| formula | symmetry | system | theory | remark | result |
|---|---|---|---|---|---|
| Ca3La2Si4(11-1) surface | P21/c | half a layer of Ca termination above La | DFT (r2SCAN) | - | outer atoms move out from slab middle (Ca) -0.16 Å |
| Ba2LaTaO6 | C2/m | La on Ta's site | r2SCAN with HSE06 band edges | further charges may be stable | transition level above valence band (-1/-2) 1.35 eV; transition level below conduction band (-1/-2) 3.75 eV |
| MgGeTeO6 | P-31c | O vacancy | DD-RSH-CAM | further charges may be stable | transition level above valence band (+2/+1) 3.22 eV; transition level below conduction band (+2/+1) 3.37 eV; transition level above valence band (+1/0) 3.56 eV; transition level below conduction band (+1/0) 3.02 eV |
| α-trimagnesium diantimonide | - | missing Mg atom (v_Mg), site 1a at 0 0 0 | r2SCAN+rVV10 with HSE06 band edges | - | transition level above valence band (0/-1) 0.01 eV; transition level below conduction band (0/-1) 0.62 eV; transition level above valence band (-1/-2) 0.02 eV; transition level below conduction band (-1/-2) 0.60 eV |
| cubic potassium cesium antimonide | - | Sm-for-K substitution (Sm_K), in the growth that favours it most | r2SCAN+rVV10 with HSE06 band edges | further charges may be stable | formation energy with Fermi level at valence band top (charge +2) -1.00 eV; formation energy with Fermi level at valence band top (charge +1) 0.23 eV |
| Ag2CdSSiTe3 | Cm | - | r2SCAN+rVV10 | - | nearest neighbours (Si–S) 2.14 Å; nearest neighbours (Ag–S) 2.51 Å; nearest neighbours (Si–Te) 2.52 Å; nearest neighbours (Cd–S) 2.66 Å |
| orthorhombic lanthanum gallium oxide | Pnma | native Ga interstitial (Ga_i) | r2SCAN with HSE06 band edges | further charges may be stable | emission width at 300 K (hole capture at charge +1) 0.64 eV |
| Al2Ba5Er2O13Zr(0001) surface | P63/mmc | half a layer of BaO termination above Al | DFT (r2SCAN) | 4f levels left out | filled surface states above valence top 0.49 eV; tensile surface stress averaged over directions 0.0 N/m |